Simulation summary

Vacancy-mediated Ti diffusion on the Cd sublattice in cadmium(II) telluride (CdTe) [F4̄3m, No. 216] (zinc-blende, q=0) was studied in DFT-HSE06, where its migration barrier in all three dimensions equals 1.36 eV and its maximum saddle-point energy of jumps in which the solute moves equals 1.36 eV.

Within r2SCAN+rVV10, the (102) surface of C12H6Li2O4 [P21/c] (ending in 2 H over O) is found to have a mean tensile surface stress (τ_11 + τ_22)/2 of 0.0 N/m.

Within r2SCAN+rVV10, ordered SnSe₀.₅S₁.₅ [Pmn2₁, No. 31] is found to have an E_exf of 16.1 meV/Å², an energy cost per atom of exfoliating a layer of 64 meV/atom and a ΔV_vac across the monolayer of 0.18 eV.

Within r2SCAN+rVV10, a chemically disordered alloy of WS₁.₄₈₇O₀.₅₁₃ [R3m, No. 160] is found to have an average W–S nearest-neighbor distance of 2.40 angstrom and an average W–O nearest-neighbor distance of 2.06 angstrom.

Within r2SCAN+rVV10, YAsS₄ [P1̄, No. 2] is found to have an E above hull of 67 meV/atom, a cohesive energy per atom of 4.31 eV atom⁻¹ and a ρ_calc of 3.30 g/cm³.

A chemically disordered alloy of CuGaTe₀.₂₀₈Se₁.₇₉₂ [I4̄2d, No. 122] was studied in DFT-HSE06, where its theoretical energy gap including spin-orbit interaction equals 1.30 eV and its theoretical E_g bowing factor equals 0.68 eV.

Ni on Mg's site in Mg2Al2S5 [P-3m1] was studied in DFT-HSE06, where its transition level ε(+1/0) measured from the VBM equals 0.20 eV and its transition level ε(+1/0) measured down from the CBM equals 2.74 eV.

Within DFT-HSE06, Al on Zr's site next to Ta on Zr's site in monoclinic ZrO2 [P21/c] is found to have a transition level ε(+1/0) measured from the VBM of 0.69 eV, a transition level ε(+1/0) measured down from the CBM of 4.52 eV, a transition level ε(0/-1) measured from the VBM of 4.80 eV and a transition level ε(0/-1) measured down from the CBM of 0.41 eV.

A C-on-Sb substitution in PtSiSb [Pbca, No. 61] (under the most favorable growth conditions for the defect) was studied in r2SCAN with HSE06 band edges, where its formation energy (E_F = E_g/2) equals 5.43 eV.

Within DFT-r2SCAN, Cu2InAlS4 [I-42m] is found to have an E above hull of 4 meV/atom, a cohesive energy per atom of 4.00 eV atom⁻¹ and a ρ_calc of 4.19 g/cm³.

Within DFT-HSE06, the (101) surface plane of CuGaAl₄Se₈ [P4̄2m, No. 111] (2 Se termination above 2 Al, from the bulk band edges) is found to have a conduction band minimum below the vacuum level of 4.08 eV.

The (0001) surface of Sb8Te9 [R-3m] (ending in Te over Sb, Te, Sb, Te and Sb) was studied in r2SCAN+rVV10, where its work function Φ equals 4.42 eV.

Within r2SCAN with HSE06 band edges, a Te-on-As substitution in MgAs₂ [I4₁22, No. 98] is found to have a number of unpaired spins in charge state +1 of 0.00 and a number of unpaired spins in charge state 0 of 1.

W and Y on each other's sites in Y2WO6 [P2/c] (charge: 0) was studied in DFT-r2SCAN, where its close anti-site pair energy equals 2.60 eV.

A Mg-on-Ga substitution in CdGa₄As₄Se [R3m, No. 160] (3a site (0, 0, 0.2), most favorable growth conditions for the defect) was studied in r2SCAN with HSE06 band edges, where its formation energy at the VBM for charge state 0 equals 1.33 eV and its formation energy at the VBM for charge state -1 equals 1.37 eV.

The (001) surface plane of ErBi₂O₄Cl [P4/mmm, No. 123] (half a layer of Cl termination above Bi, from the bulk band edges) was studied in DFT-r2SCAN (remark: 4f levels left out), where its conduction band minimum below the vacuum level equals 5.03 eV.